AuS2Sn (R-3m, #166), recoil-free γ-ray resonance absorption by gold-197 by r2SCAN+rVV10 => ΔE_Q(Au) -5.02 mm/s, principal EFG component V_zz at the Au site -47.3 ×10²¹ V/m², EFG asymmetry parameter η at the Au site 0.00
BiCsO8Se2 (R-3, #148) by DFT (r2SCAN) => vibrational free energy F_vib at T = 298 K 14 meV per atom
Ir2La4Pd (C2/m, #12), recoil-free γ-ray resonance absorption by iridium-193 by DFT (r2SCAN) => ΔE_Q(Ir) -3.56 mm/s, principal EFG component V_zz at the Ir site -22.9 ×10²¹ V/m², EFG asymmetry parameter η at the Ir site 0.20
O45.45Hf18.18Si18.18N18.18 glass, Se_O center by hybrid DFT (HSE06) (remark: this method failed its lab check in oxides; a learned potential made the glass) => standard deviation of the (+2/+1) charge transition level above the VBM across sites 0.24 eV, standard deviation of the (+1/0) charge transition level above the VBM across sites 0.45 eV, standard deviation of the (+2/0) charge transition level above the VBM across sites 0.28 eV
BiCuO2 (C2/m) by GW (G0W0@r2SCAN) => calculated minimum direct band gap 2.51 eV, calculated band gap with SOC 1.92 eV, calculated minimum vertical band gap in the presence of SOC 2.32 eV
Fe77Si7B16 glass (at.%) by DFT (r2SCAN) (remark: a learned potential made the glass) => Young modulus 138.934 GPa
half-Heusler CoSnTa (F-43m, #216) by HSE06 with spin–orbit coupling => Seebeck coefficient at zero doping and 900 K with 1/τ(E) ∝ DOS(E) -702 μV/K
AlF6GaV (P312, #149) by r2SCAN+U => rms thermal displacement of Ga atoms parallel to c at 298 K 0.196 angstrom, root-mean-square displacement of gallium perpendicular to the c axis at 298 K 0.171 angstrom, rms thermal displacement of Al atoms parallel to c at 298 K 0.142 angstrom, root-mean-square displacement of aluminum perpendicular to the c axis at 298 K 0.102 angstrom, rms thermal displacement of V atoms parallel to c at 298 K 0.145 angstrom, root-mean-square displacement of vanadium perpendicular to the c axis at 298 K 0.101 angstrom
ScRh3 (111) on a trigonal SiO2 (10-10) substrate by r2SCAN+rVV10 (remark: this method failed a lab check: work of separation) => interfacial work of separation 2.39 J m-2
Cu4Au4Zn (I4/mmm) by DFT (r2SCAN) => absolute value of eQV_zz/h at the gold nucleus 35.9 MHz, highest zero-field quadrupole resonance frequency of the Au nuclei 19.3 MHz
PbSe (110)/YScO3 (100) heterointerface by r2SCAN+rVV10 with HSE06 band edges (remark: this method missed its lab check) => conduction band discontinuity ΔE_c (positive if higher in PbSe) -3.44 eV
O6OsRa2Y (Fm-3m, #225), recoil-free γ-ray resonance absorption by osmium-189 by DFT (r2SCAN) => nuclear quadrupole coupling constant of osmium 0.01 mm/s, principal EFG component V_zz at the Os site 0.014 ×10²¹ V/m², EFG asymmetry parameter η at the Os site 0.00
MoSi2N4 on BiClTe by r2SCAN+rVV10 with HSE06 band edges => conduction band discontinuity ΔE_c (positive if higher in MoSi2N4) 0.932 eV
O63.64La18.18Si18.18 glass, Cu_i center, averaged over sites by hybrid DFT (HSE06) (remark: this method failed its lab check; a learned potential made the glass) => (2+/+) defect level above the top of the valence band 1.94 eV, (2+/+) defect level below the bottom of the conduction band 3.89 eV, (+/0) defect level above the top of the valence band 4.90 eV, (+/0) defect level below the bottom of the conduction band 0.94 eV, (0/-) defect level above the top of the valence band 4.04 eV, (0/-) defect level below the bottom of the conduction band 1.79 eV
AuIn4Pt3Sr2 (P-4m2, #115), recoil-free γ-ray resonance absorption by gold-197 by DFT (r2SCAN) => ΔE_Q(Au) 2.05 mm/s, principal EFG component V_zz at the Au site 19.3 ×10²¹ V/m², EFG asymmetry parameter η at the Au site 0.00
MgHgSe2 (Cm) by r2SCAN+rVV10 => Mg a-axis RMS displacement at 298 K 0.134 angstrom, u_rms(Mg) along b at 298 K 0.120 angstrom, rms thermal displacement of Mg atoms parallel to c at 298 K 0.136 angstrom, Hg a-axis RMS displacement at 298 K 0.151 angstrom, u_rms(Hg) along b at 298 K 0.185 angstrom, rms thermal displacement of Hg atoms parallel to c at 298 K 0.158 angstrom
Ge4La3Pt2 (C2/m, #12) by DFT (r2SCAN) => principal EFG component V_zz at the Pt site 15.1 ×10²¹ V/m², EFG asymmetry parameter η at the Pt site 0.75
CoFe5Rh2 (I4/mmm, #139) by r2SCAN with spin–orbit coupling => local orbital moment on Rh for spin quantisation along the c axis 0.061 μB, Co orbital moment for magnetization along the a axis 0.068 μB, Rh orbital moment for magnetization along the a axis 0.063 μB
Ti3Fe2Ga (P4/mmm) by r2SCAN with spin–orbit coupling => magnetocrystalline anisotropy K 0.063 MJ/m³, magnetic anisotropy ΔE 0.017 meV per magnetic atom
AgO4PdRh (Imma, #74) by HSE06 with spin–orbit coupling => undoped Seebeck coefficient at 600 K -641 μV/K, undoped Seebeck coefficient at 900 K -429 μV/K
K5O6U (C2/m, #12) by DFT (r2SCAN) => electron effective mass m_n* (density of states) 20 m_0, N_c at 300 K 2.2e+21 cm⁻³, effective mass (holes) 33 m_0, valence band DOS mass 16 m_0, effective density of states for holes at T = 300 K 1.6e+21 cm⁻³
Hg2PuRb2Te4 (C2/m, #12) by r2SCAN+rVV10 => principal EFG component V_zz at the Hg site 11.4 ×10²¹ V/m², EFG asymmetry parameter η at the Hg site 0.68
Ir3PtSi4Zr2 (P-4m2, #115) by DFT (r2SCAN) => principal EFG component V_zz at the Pt site -8.54 ×10²¹ V/m², EFG asymmetry parameter η at the Pt site 0.00
WN (10-12) on a Pb2ZrTiO6 (110) [perovskite (100)] substrate by r2SCAN+rVV10 with HSE06 band edges (remark: this method failed a lab check: a barrier's change between two metals on one substrate) => electron injection barrier 0.26 eV, hole injection barrier 2.85 eV
Hf3Ir2Sn3 (P-62m, #189) by DFT (r2SCAN) => absolute value of eQV_zz/h at the iridium nucleus 243 MHz, highest zero-field quadrupole resonance frequency of the Ir nuclei 121 MHz
AuFeNi (Imm2, #44) by DFT (r2SCAN) => EFG asymmetry parameter η at the Fe site 0.11, EFG asymmetry parameter η at the Ni site 0.11
Cr2Rh3 (I4/mmm) by DFT (r2SCAN) => hull distance 30 meV per atom
Rb8Br3Cl4 (C2/m) by r2SCAN+rVV10 => hull distance 32 meV per atom, atomisation energy per atom 3.07 eV/atom, mass density 2.93 g/cm3
AsEuRbS3 (P21/c, #14) by r2SCAN+U => Curie-Weiss temperature θ_CW 1.7 K
CuIrNi4 (C2/m, #12), recoil-free γ-ray resonance absorption by iridium-193 by DFT (r2SCAN) => ΔE_Q(Ir) -0.30 mm/s, principal EFG component V_zz at the Ir site -1.83 ×10²¹ V/m², EFG asymmetry parameter η at the Ir site 0.67
Fe3IrTi2 (P63/mmc, #194), recoil-free γ-ray resonance absorption by iridium-193 by DFT (r2SCAN) => ΔE_Q(Ir) -2.38 mm/s, principal EFG component V_zz at the Ir site -15.4 ×10²¹ V/m², EFG asymmetry parameter η at the Ir site 0.00
CaSb2Te4 (R-3m), electrons by r2SCAN with spin–orbit coupling (remark: The undoped crystal's own electrons and holes change the coefficient by 10 μV/K or more up to 10¹⁸ per cm³ at 600 K and up to 10¹⁹ at 900 K, and the second set's often at heavier doping and lower temperature too. Those values hang on the gap, and on giving electrons and holes the same relaxation time. r2SCAN usually makes a gap too narrow. HSE06 gives these bands a gap of 0.53 eV) => maximum power factor divided by relaxation time at 300 K 3.1 ×10¹⁰ W/(m K² s), maximum power factor divided by relaxation time at 600 K 10 ×10¹⁰ W/(m K² s), maximum power factor divided by relaxation time at 900 K 22 ×10¹⁰ W/(m K² s)